Relaxed structures from a DFT study of these cases:
- C on O's site with added H near the interface of amorphous Al2O3 on β-Ga2O3(-201)
- C on O's site near the interface of amorphous Al2O3 on β-Ga2O3(-201)

They can include metastable forms and reference structures, such as a clean host or a free molecule. Learned potentials proposed many of the starting structures, and made any amorphous part.

A periodic cell (Al48CGa60O161, charge -2), relaxed in r2SCAN:
270
Lattice="10.5862 0 0 0.3246 10.5813 0 0 0 25.3893" pbc="T T T"
Al 0.46 9.938 0.028
Ga 5.969 8.682 0.124
Ga 3.678 6.659 0.224
Ga 9.876 2.255 0.346
Ga 7.826 0.147 0.415
Ga 1.69 4.235 0.454
O 3.381 4.855 0.821
O 5.451 6.938 0.778
O 7.609 9.075 1.025
O 0.984 2.667 1.081
O 0.402 5.518 1.067
O 4.765 9.955 1.101
O 9.592 0.468 1.171
O 3.881 1.911 1.243
O 6.203 4.023 1.167
O 8.39 6.134 1.159
O 6.652 1.437 1.264
O 2.607 7.697 1.28
O 10.491 8.493 1.301
O 1.85 10.43 1.31
O 8.801 3.39 1.396
Ga 6.455 5.882 2.029
Ga 4.341 3.761 2.098
Ga 2.079 1.6 2.236
Ga 8.693 8.024 2.183
Ga 3.213 9.275 2.179
Ga 1.041 7.19 2.257
Ga 5.067 0.791 2.434
Ga 7.27 2.897 2.496
Ga 9.378 4.949 2.486
Ga 10.844 10.111 2.63
O 4.937 5.311 3.129
O 7.121 7.36 3.144
O 2.759 3.214 3.157
O 3.315 0.382 3.3
O 5.503 2.525 3.338
O 9.896 6.719 3.253
O 7.666 4.639 3.361
O 2.083 6.021 3.413
O 4.298 8.175 3.4
O 1.489 8.832 3.405
O 9.258 9.447 3.44
O 0.63 1.078 3.477
O 10.532 3.917 3.546
O 6.467 10.243 3.492
O 8.34 1.752 3.58
Ga 3.786 6.494 3.977
Ga 5.991 8.528 4.027
Ga 1.661 4.357 4.085
Ga 7.798 0.095 4.166
Ga 10.015 2.261 4.161
Ga 9.749 6.894 5.142
Ga 3.19 0.52 5.175
Ga 5.377 2.649 5.213
Ga 7.563 4.772 5.227
Ga 1.371 8.959 5.262
O 4.905 0.946 5.689
O 7.088 3.071 5.721
O 9.282 5.202 5.691
O 0.862 7.266 5.709
O 3.073 9.414 5.714
O 4.221 3.844 5.944
O 1.498 4.487 5.937
O 6.404 5.964 5.944
O 3.668 6.599 5.867
O 8.596 8.068 5.931
O 5.861 8.699 5.892
O 7.685 0.261 5.992
O 2.059 1.723 5.962
O 9.882 2.394 5.993
O 10.781 10.179 5.964
Ga 4.091 8.346 6.945
Ga 0.499 1.137 7.011
Ga 8.11 2.034 7.024
Ga 2.682 3.248 7.005
Ga 10.296 4.152 6.991
Ga 4.857 5.379 6.974
Ga 1.894 6.237 6.972
Ga 7.052 7.493 6.981
Ga 9.226 9.598 7.01
Ga 6.252 10.481 6.984
O 2.514 7.788 7.938
O 4.688 9.896 7.927
O 9.315 0.784 8.001
O 6.537 1.456 7.972
O 0.921 2.906 8.002
O 8.726 3.605 7.958
O 3.106 5.022 7.994
O 0.342 5.674 7.989
O 5.272 7.121 7.982
O 7.452 9.23 7.986
O 1.555 0.05 8.191
O 3.74 2.175 8.204
O 5.907 4.304 8.209
O 8.096 6.413 8.193
O 10.289 8.504 8.173
Ga 3.248 0.492 8.791
Ga 5.413 2.636 8.824
Ga 7.588 4.755 8.832
Ga 9.774 6.856 8.817
Ga 1.376 8.964 8.796
Ga 9.159 0.939 9.89
Ga 0.779 3.046 9.883
Ga 2.982 5.149 9.881
Ga 5.165 7.263 9.871
Ga 7.317 9.394 9.882
O 9.054 9.788 10.34
O 5.701 0.004 10.413
O 0.29 1.353 10.39
O 8.022 2.272 10.435
O 2.498 3.458 10.397
O 4.682 5.576 10.428
O 6.863 7.696 10.408
O 3.053 0.633 10.621
O 10.213 4.271 10.608
O 1.82 6.343 10.647
O 3.966 8.443 10.588
O 1.234 9.089 10.635
O 5.3 2.76 10.68
O 7.478 4.954 10.671
O 9.667 7.006 10.663
Ga 6.518 1.48 11.518
Ga 1.327 0.285 11.646
Ga 4.616 10.002 11.636
Ga 3.507 2.402 11.698
Ga 8.652 3.675 11.668
Ga 5.705 4.546 11.746
Ga 0.247 5.782 11.691
Ga 7.882 6.645 11.729
Ga 2.434 7.881 11.662
Ga 10.035 8.781 11.719
O 1.933 1.831 12.63
O 4.545 1.137 12.722
O 6.965 3.474 12.749
O 4.119 3.962 12.671
O 6.301 6.107 12.703
O 8.522 8.127 12.704
O 2.865 9.592 12.672
O 10.745 10.288 12.672
C 7.407 0.558 12.837
O 9.729 2.623 12.818
O 9.139 5.416 12.787
O 0.688 7.527 12.781
O 5.631 8.889 12.805
O 1.301 4.694 12.854
O 3.443 6.841 12.946
Ga 9.137 0.924 13.303
Ga 0.804 3.021 13.407
Ga 7.342 9.427 13.351
Ga 2.963 5.152 13.464
Ga 5.136 7.285 13.474
Al 2.821 9.722 14.435
Al 4.7 1.184 14.492
Al 6.904 3.358 14.513
Al 9.149 5.461 14.603
Al 0.575 7.625 14.584
O 4.479 10.13 14.974
O 6.264 1.803 15.113
O 8.553 3.841 15.123
O 0.202 5.957 15.125
O 1.337 0.225 15.18
O 9.156 1.014 15.225
O 0.771 2.922 15.244
O 5.674 4.516 15.209
O 2.185 8.217 15.15
O 2.895 5.035 15.277
O 8.028 6.636 15.336
O 5.326 7.348 15.327
O 7.275 9.414 15.282
O 3.543 2.287 15.357
O 10.021 8.735 15.4
Al 6.435 6.046 15.911
Al 7.356 0.619 16.042
Al 1.891 1.708 16.014
Al 4.09 3.871 16.081
Al 9.663 2.679 16.215
Al 5.599 9.027 16.163
Al 10.529 10.344 16.157
Al 1.365 5.127 16.439
Al 8.467 8.285 16.388
Al 2.366 8.284 16.943
O 5.692 0.076 17.11
O 0.159 1.36 17.151
O 8.015 2.177 17.17
O 10.483 4.161 17.195
O 8.763 10.165 17.212
O 3.966 9.017 17.279
O 2.645 4.145 17.436
O 6.924 5.221 17.397
O 1.532 6.762 17.355
O 6.759 8.025 17.35
O 1.063 9.415 17.47
O 2.647 1.014 17.558
O 5.096 3.502 17.673
O 9.323 7.183 17.7
Al 4.127 0.112 17.917
Al 6.977 3.393 18.092
Al 1.122 0.392 18.276
Al 8.195 5.954 18.344
Al 7.808 0.594 18.734
Al 3.811 4.106 18.716
Al 0.332 7.435 18.663
Al 10.213 4.115 18.916
O 8.463 4.273 19.002
Al 6.642 8.29 19.099
O 6.611 1.933 19.2
O 10.721 5.753 19.558
O 4.365 0.44 19.68
O 4.178 5.552 19.668
O 7.484 6.816 19.719
O 2.113 7.907 19.653
O 4.939 8.338 19.727
O 7.553 9.663 19.674
O 9.133 0.704 19.873
O 0.454 2.891 19.881
O 10.303 8.589 19.919
O 1.168 0.177 19.957
O 3.488 2.946 20.018
Al 3.621 7.173 20.106
Al 5.206 2.063 20.29
Al 1.936 3.075 20.825
Al 1.228 9.107 20.846
Al 9.045 9.632 20.823
Al 4.411 9.708 20.799
Al 10.518 1.285 20.878
O 5.812 3.72 21.001
Al 5.031 5.299 21.347
Al 0.332 5.83 21.299
Al 7.991 6.504 21.383
O 1.668 4.666 21.683
O 9.244 5.248 21.842
O 4.092 6.864 21.803
O 2.913 9.435 21.781
O 8.638 8.045 21.916
O 10.594 10.254 21.91
O 5.381 1.479 21.996
O 1.579 1.829 21.962
O 0.898 7.33 22.012
O 6.414 6.242 22.078
O 5.542 9.32 22.094
O 9.493 2.218 22.237
O 8.138 10.56 22.314
Al 6.158 0.075 22.748
Al 5.607 3.141 22.778
O 4.294 4.423 22.793
Al 5.486 7.644 22.824
Al 8.891 3.745 22.895
Al 9.263 0.647 23.202
Al 2.648 4.762 23.181
O 7.197 3.709 23.507
Al 3.105 9.413 23.564
Al 1.74 1.72 23.682
Al 0.976 7.373 23.74
Al 8.626 8.295 23.663
O 6.918 7.964 23.993
O 3.058 0.534 24.113
O 2.062 3.408 24.16
O 2.193 6.138 24.221
O 9.861 7.043 24.242
O 4.27 8.16 24.192
O 1.526 8.954 24.265
O 0.239 1.027 24.357
O 5.277 2.421 24.424
O 9.758 4.149 24.406
O 9.415 9.728 24.395
O 6.205 10.5 24.506
O 8.26 1.67 24.677
Al 4.496 0.971 25.158
Al 6.829 2.884 25.163
Al 9.585 5.657 25.299

A periodic cell (Al48CGa60O161), relaxed in r2SCAN:
270
Lattice="10.5862 0 0 0.3246 10.5813 0 0 0 25.3893" pbc="T T T"
Al 0.47 9.917 0.037
Ga 5.968 8.677 0.126
Ga 3.677 6.654 0.223
Ga 7.832 0.139 0.432
Ga 9.878 2.248 0.361
Ga 1.692 4.232 0.445
O 3.381 4.851 0.822
O 5.448 6.936 0.785
O 7.606 9.069 1.034
O 0.988 2.665 1.083
O 0.403 5.511 1.076
O 4.762 9.951 1.103
O 9.593 0.464 1.185
O 3.881 1.909 1.236
O 6.203 4.013 1.156
O 8.389 6.131 1.166
O 6.648 1.432 1.261
O 2.608 7.691 1.284
O 10.491 8.486 1.313
O 1.85 10.423 1.315
O 8.813 3.385 1.414
Ga 6.455 5.881 2.028
Ga 4.339 3.76 2.093
Ga 2.077 1.599 2.235
Ga 8.691 8.019 2.19
Ga 3.213 9.271 2.173
Ga 1.041 7.183 2.254
Ga 5.064 0.792 2.425
Ga 7.267 2.898 2.485
Ga 9.38 4.945 2.489
Ga 10.842 10.109 2.637
O 4.937 5.308 3.132
O 2.762 3.209 3.166
O 7.119 7.358 3.158
O 3.313 0.385 3.299
O 5.501 2.527 3.335
O 9.894 6.715 3.262
O 7.66 4.639 3.36
O 2.076 6.027 3.431
O 4.29 8.182 3.414
O 1.488 8.83 3.411
O 0.627 1.077 3.489
O 9.254 9.445 3.455
O 6.455 10.251 3.504
O 8.326 1.762 3.594
O 10.526 3.925 3.569
Ga 3.784 6.495 3.971
Ga 5.986 8.532 4.022
Ga 1.661 4.357 4.082
Ga 7.79 0.1 4.158
Ga 10.007 2.264 4.155
Ga 9.746 6.893 5.136
Ga 3.182 0.534 5.16
Ga 5.365 2.662 5.199
Ga 7.549 4.78 5.214
Ga 1.372 8.965 5.255
O 4.887 0.969 5.708
O 7.067 3.09 5.745
O 9.259 5.213 5.719
O 0.841 7.289 5.742
O 3.062 9.439 5.74
O 4.215 3.859 5.946
O 1.489 4.503 5.943
O 6.396 5.971 5.947
O 3.659 6.616 5.873
O 8.595 8.064 5.946
O 5.855 8.712 5.899
O 7.673 0.27 5.994
O 2.055 1.735 5.965
O 9.861 2.403 5.998
O 10.775 10.182 5.968
Ga 4.088 8.359 6.944
Ga 0.488 1.152 6.984
Ga 8.092 2.046 7.017
Ga 2.672 3.27 6.99
Ga 10.277 4.162 6.993
Ga 4.847 5.392 6.964
Ga 1.891 6.247 6.966
Ga 7.042 7.494 6.967
Ga 9.219 9.603 6.981
Ga 6.243 10.495 6.97
O 9.298 0.79 8
O 6.534 1.458 8.004
O 0.908 2.924 7.994
O 8.719 3.591 8.012
O 3.101 5.044 8.001
O 0.334 5.683 8.005
O 5.264 7.132 7.987
O 2.506 7.802 7.951
O 7.45 9.237 7.981
O 4.7 9.905 7.957
O 1.526 0.073 8.186
O 3.725 2.21 8.214
O 5.89 4.33 8.228
O 8.074 6.426 8.217
O 10.24 8.555 8.232
Ga 3.222 0.518 8.739
Ga 5.404 2.658 8.816
Ga 7.572 4.769 8.843
Ga 9.761 6.87 8.798
Ga 1.361 8.982 8.772
Ga 7.317 9.373 9.835
Ga 9.17 0.96 9.853
Ga 0.761 3.083 9.854
Ga 2.986 5.178 9.878
Ga 5.155 7.246 9.865
O 0.285 1.387 10.378
O 2.473 3.495 10.4
O 6.848 7.698 10.414
O 5.802 0 10.528
O 4.674 5.585 10.481
O 8.954 9.898 10.491
O 3.063 0.637 10.578
O 8.022 2.183 10.598
O 10.19 4.28 10.626
O 1.808 6.373 10.648
O 3.967 8.446 10.591
O 1.205 9.126 10.625
O 5.313 2.776 10.692
O 7.459 4.932 10.703
O 9.648 7.048 10.657
Ga 1.307 0.306 11.609
Ga 6.485 1.493 11.569
Ga 3.509 2.424 11.632
Ga 4.598 10 11.585
Ga 8.634 3.695 11.717
Ga 0.238 5.806 11.662
Ga 7.868 6.675 11.722
Ga 2.418 7.906 11.651
Ga 10.048 8.787 11.685
Ga 5.732 4.537 11.828
O 4.541 1.128 12.646
O 1.962 1.824 12.597
O 2.817 9.619 12.645
O 10.652 10.352 12.638
O 4.111 3.958 12.677
O 6.308 6.133 12.736
O 8.491 8.218 12.681
O 9.751 2.629 12.818
O 1.294 4.743 12.849
O 9.146 5.494 12.76
O 0.659 7.602 12.788
O 5.639 8.921 12.797
O 7.023 3.483 12.89
O 3.421 6.885 12.954
C 7.227 0.731 13.195
Ga 0.849 3.043 13.322
Ga 9.142 0.973 13.368
Ga 2.97 5.179 13.445
Ga 7.323 9.416 13.412
Ga 5.118 7.317 13.457
Al 4.653 1.107 14.391
Al 2.778 9.731 14.408
O 6.509 1.367 14.459
Al 9.213 5.536 14.556
Al 0.552 7.718 14.596
Al 7.085 3.268 14.741
O 4.449 10.082 14.899
O 8.779 3.908 15.07
O 0.235 6.046 15.113
O 1.362 0.287 15.165
O 9.24 1.139 15.239
O 0.949 2.962 15.167
O 5.727 4.428 15.214
O 2.15 8.269 15.176
O 3.692 2.274 15.348
O 2.952 5.079 15.261
O 8.02 6.639 15.302
O 5.331 7.341 15.318
O 7.289 9.397 15.321
O 9.971 8.813 15.452
Al 6.418 6.007 15.837
Al 2.006 1.731 15.97
Al 9.929 2.807 16.045
Al 7.22 0.636 16.126
Al 4.112 3.905 16.085
Al 5.559 9.016 16.168
Al 10.494 10.444 16.212
Al 8.426 8.186 16.343
Al 1.425 5.219 16.425
O 7.324 2.464 16.492
O 5.585 0.183 16.936
Al 2.322 8.372 16.98
O 10.581 4.21 17.135
O 0.133 1.487 17.163
O 3.951 9.068 17.271
O 8.702 10.473 17.301
O 2.654 4.189 17.406
O 6.858 5.299 17.382
O 1.512 6.828 17.359
O 6.761 8.122 17.374
O 1.046 9.553 17.456
O 2.645 1.091 17.554
O 5.043 3.534 17.693
O 9.298 7.171 17.68
Al 4.105 0.156 17.893
Al 6.871 3.426 17.939
Al 1.105 0.517 18.294
Al 8.2 5.904 18.323
Al 3.766 4.126 18.733
Al 0.308 7.393 18.694
O 8.481 4.16 18.781
Al 7.792 0.485 18.92
Al 10.247 4.072 18.85
O 6.678 1.913 19.064
Al 6.64 8.222 19.137
O 10.676 5.716 19.542
O 4.426 0.433 19.637
O 2.103 7.908 19.63
O 4.147 5.557 19.678
O 7.509 6.745 19.72
O 4.934 8.316 19.726
O 0.471 2.862 19.849
O 7.546 9.585 19.758
O 10.3 8.572 19.918
O 1.172 0.184 19.955
O 9.136 0.668 19.966
O 3.489 2.921 19.999
Al 3.6 7.175 20.138
Al 5.261 2.072 20.235
Al 1.944 3.048 20.825
Al 1.244 9.105 20.834
Al 4.441 9.711 20.787
Al 10.538 1.26 20.933
O 5.835 3.71 20.944
Al 9.077 9.566 20.913
Al 5.031 5.283 21.334
Al 0.323 5.785 21.296
Al 7.994 6.465 21.405
O 1.669 4.638 21.666
O 9.238 5.198 21.826
O 4.087 6.844 21.819
O 2.933 9.423 21.754
O 5.447 1.459 21.935
O 8.657 7.998 21.94
O 10.626 10.207 21.94
O 1.569 1.811 21.965
O 0.903 7.287 21.994
O 6.407 6.227 22.072
O 5.555 9.305 22.086
O 9.505 2.187 22.256
O 8.161 10.512 22.347
Al 5.619 3.111 22.748
O 4.292 4.374 22.744
Al 6.172 0.053 22.753
Al 5.485 7.63 22.833
Al 8.896 3.712 22.91
Al 9.273 0.625 23.239
Al 2.657 4.746 23.168
O 7.194 3.685 23.488
Al 3.105 9.399 23.552
Al 1.74 1.709 23.692
Al 0.981 7.351 23.727
Al 8.628 8.273 23.692
O 6.919 7.945 23.998
O 3.058 0.519 24.1
O 2.066 3.397 24.154
O 2.202 6.119 24.213
O 9.87 7.022 24.244
O 4.271 8.153 24.19
O 1.53 8.934 24.256
O 0.242 1.01 24.369
O 5.273 2.393 24.392
O 9.757 4.134 24.416
O 9.423 9.707 24.418
O 6.199 10.483 24.504
O 8.262 1.658 24.683
Al 4.489 0.955 25.152
Al 6.813 2.866 25.151
Al 9.586 5.644 25.308

A periodic cell (Al48CGa60O161), relaxed in r2SCAN:
270
Lattice="10.5862 0 0 0.3246 10.5813 0 0 0 25.3893" pbc="T T T"
Al 0.462 9.932 0.026
Ga 5.972 8.677 0.122
Ga 3.678 6.657 0.219
Ga 9.877 2.253 0.348
Ga 7.828 0.141 0.417
Ga 1.69 4.233 0.444
O 3.377 4.855 0.83
O 5.449 6.94 0.79
O 7.605 9.074 1.039
O 0.983 2.669 1.09
O 0.398 5.513 1.08
O 4.765 9.949 1.106
O 9.592 0.464 1.179
O 3.879 1.909 1.24
O 6.206 4.018 1.162
O 8.39 6.135 1.168
O 6.652 1.43 1.269
O 2.612 7.688 1.294
O 10.489 8.489 1.314
O 1.849 10.425 1.317
O 8.815 3.384 1.415
Ga 6.458 5.881 2.027
Ga 4.34 3.759 2.091
Ga 2.078 1.598 2.233
Ga 8.692 8.019 2.185
Ga 3.217 9.273 2.172
Ga 1.041 7.183 2.254
Ga 5.071 0.789 2.421
Ga 7.272 2.895 2.485
Ga 9.385 4.942 2.486
Ga 10.842 10.107 2.628
O 4.939 5.307 3.137
O 2.764 3.206 3.173
O 7.126 7.357 3.166
O 3.316 0.383 3.3
O 5.503 2.526 3.333
O 9.896 6.715 3.266
O 7.665 4.639 3.36
O 2.072 6.029 3.444
O 4.293 8.185 3.427
O 1.486 8.829 3.416
O 0.631 1.067 3.497
O 9.263 9.439 3.467
O 6.458 10.252 3.514
O 8.33 1.76 3.602
O 10.524 3.92 3.58
Ga 3.786 6.495 3.968
Ga 5.993 8.532 4.026
Ga 1.661 4.353 4.083
Ga 7.797 0.097 4.161
Ga 10.013 2.255 4.162
Ga 9.747 6.896 5.138
Ga 3.187 0.53 5.158
Ga 5.37 2.66 5.192
Ga 7.556 4.778 5.211
Ga 1.375 8.966 5.256
O 4.892 0.967 5.705
O 7.071 3.087 5.737
O 9.265 5.215 5.718
O 3.065 9.436 5.742
O 0.836 7.296 5.76
O 4.219 3.851 5.95
O 1.488 4.493 5.949
O 3.664 6.615 5.878
O 5.88 8.714 5.912
O 7.69 0.259 6.003
O 2.059 1.724 5.973
O 9.871 2.373 6.011
O 6.406 5.97 5.953
O 8.614 8.061 5.99
O 10.793 10.166 6.025
Ga 4.087 8.356 6.943
Ga 0.513 1.141 7.012
Ga 8.1 2.04 7.003
Ga 2.681 3.255 6.992
Ga 10.291 4.162 6.987
Ga 4.855 5.386 6.96
Ga 1.894 6.244 6.966
Ga 7.051 7.486 6.984
Ga 9.224 9.602 7.016
Ga 6.247 10.493 6.962
O 4.701 9.895 7.946
O 6.539 1.456 7.983
O 0.912 2.908 8.007
O 8.732 3.596 7.974
O 3.103 5.033 7.996
O 0.335 5.693 8.004
O 5.276 7.136 7.986
O 2.499 7.801 7.955
O 7.47 9.263 8.035
O 9.286 0.771 8.054
O 1.545 0.075 8.24
O 3.725 2.189 8.216
O 5.899 4.324 8.219
O 8.078 6.427 8.238
O 10.201 8.6 8.349
Ga 3.259 0.5 8.789
Ga 5.407 2.648 8.796
Ga 7.586 4.747 8.83
Ga 9.766 6.868 8.819
Ga 1.368 8.977 8.799
Ga 9.114 1.078 9.871
Ga 0.78 3.054 9.869
Ga 2.978 5.163 9.866
Ga 5.169 7.271 9.856
Ga 7.194 9.456 9.86
O 5.625 0.072 10.409
O 0.246 1.374 10.432
O 7.972 2.368 10.427
O 2.481 3.481 10.409
O 4.669 5.606 10.44
O 6.855 7.752 10.441
O 3.041 0.655 10.632
O 10.213 4.285 10.597
O 3.969 8.455 10.58
O 5.263 2.81 10.655
O 7.465 4.979 10.681
O 1.82 6.355 10.653
O 9.674 7.049 10.684
O 1.203 9.093 10.657
O 8.685 10.175 10.908
Ga 1.343 0.288 11.631
Ga 6.447 1.578 11.579
Ga 4.604 10.002 11.627
Ga 3.509 2.425 11.674
Ga 8.663 3.705 11.661
Ga 5.693 4.56 11.722
Ga 0.267 5.764 11.684
Ga 7.888 6.647 11.712
Ga 2.466 7.874 11.66
Ga 10.136 8.69 11.824
C 7.714 0.263 12.251
O 1.974 1.817 12.65
O 4.697 1.173 12.692
O 6.935 3.336 12.715
O 4.128 3.965 12.673
O 6.324 6.084 12.719
O 8.57 8.081 12.745
O 2.89 9.597 12.662
O 10.807 10.247 12.709
O 9.729 2.604 12.8
O 1.311 4.685 12.846
O 9.138 5.4 12.765
O 0.727 7.499 12.824
O 5.668 8.907 12.793
O 3.468 6.846 12.941
Ga 9.214 0.894 13.279
Ga 7.385 9.378 13.333
Ga 0.816 3.016 13.396
Ga 2.971 5.159 13.464
Ga 5.158 7.291 13.467
Al 2.797 9.724 14.431
Al 4.679 1.191 14.491
Al 6.91 3.366 14.509
Al 9.15 5.49 14.587
Al 0.591 7.617 14.638
O 6.355 1.699 14.877
O 4.459 10.138 14.922
O 9.096 0.977 15.138
O 8.56 3.867 15.058
O 0.2 5.951 15.123
O 1.316 0.243 15.152
O 0.758 2.922 15.224
O 5.684 4.496 15.204
O 2.19 8.227 15.169
O 7.271 9.491 15.201
O 2.896 5.046 15.272
O 8.024 6.662 15.318
O 5.34 7.363 15.312
O 3.557 2.296 15.351
O 10.008 8.739 15.399
Al 6.44 6.051 15.899
Al 1.877 1.716 16.002
Al 7.328 0.656 16.072
Al 4.076 3.886 16.093
Al 5.579 9.057 16.139
Al 10.518 10.355 16.141
Al 9.648 2.726 16.196
Al 1.365 5.139 16.449
Al 8.468 8.287 16.403
O 5.651 0.149 17.02
O 7.96 2.253 17.026
Al 2.36 8.308 16.976
O 0.102 1.368 17.112
O 10.48 4.165 17.184
O 8.729 10.2 17.209
O 1.513 6.776 17.34
O 6.763 8.101 17.322
O 3.969 9.054 17.255
O 2.65 4.152 17.428
O 6.922 5.247 17.388
O 1.05 9.453 17.447
O 2.611 1.04 17.545
O 5.097 3.502 17.66
O 9.315 7.184 17.694
Al 4.108 0.148 17.898
Al 6.976 3.394 18.072
Al 1.078 0.425 18.275
Al 8.211 5.935 18.349
Al 3.812 4.1 18.721
Al 0.327 7.415 18.678
Al 7.799 0.528 18.795
Al 10.217 4.095 18.914
O 8.463 4.244 18.971
Al 6.632 8.265 19.096
O 6.633 1.906 19.157
O 10.706 5.738 19.551
O 2.112 7.903 19.616
O 4.383 0.432 19.653
O 4.175 5.548 19.658
O 7.485 6.799 19.71
O 4.932 8.326 19.709
O 7.549 9.627 19.693
O 1.168 0.17 19.948
O 9.144 0.682 19.878
O 0.465 2.866 19.859
O 10.304 8.577 19.917
O 3.492 2.925 20.002
Al 3.613 7.165 20.11
Al 5.226 2.054 20.274
Al 1.943 3.057 20.819
Al 1.236 9.101 20.839
Al 4.418 9.703 20.786
Al 10.526 1.269 20.895
Al 9.057 9.599 20.857
O 5.819 3.708 20.971
Al 5.033 5.287 21.336
Al 0.33 5.811 21.3
Al 7.989 6.489 21.384
O 1.668 4.649 21.67
O 9.242 5.231 21.834
O 4.089 6.85 21.799
O 2.918 9.421 21.763
O 8.645 8.026 21.92
O 10.6 10.235 21.915
O 5.398 1.463 21.975
O 1.573 1.815 21.957
O 0.908 7.314 21.999
O 6.411 6.231 22.07
O 5.544 9.307 22.083
O 9.495 2.204 22.237
O 8.144 10.542 22.317
Al 6.16 0.058 22.747
Al 5.609 3.124 22.762
O 4.292 4.399 22.767
Al 5.484 7.632 22.823
Al 8.892 3.731 22.897
Al 9.262 0.638 23.211
Al 2.65 4.75 23.172
O 7.193 3.697 23.494
Al 3.104 9.402 23.554
Al 1.738 1.711 23.68
Al 0.979 7.362 23.732
Al 8.627 8.283 23.67
O 6.918 7.953 23.993
O 3.055 0.522 24.105
O 2.062 3.398 24.156
O 2.193 6.123 24.22
O 9.866 7.033 24.242
O 4.268 8.148 24.189
O 1.527 8.944 24.262
O 0.237 1.02 24.361
O 5.272 2.409 24.411
O 9.753 4.14 24.413
O 9.413 9.72 24.402
O 6.201 10.489 24.505
O 8.259 1.667 24.682
Al 4.489 0.964 25.149
Al 6.819 2.877 25.15
Al 9.583 5.652 25.302
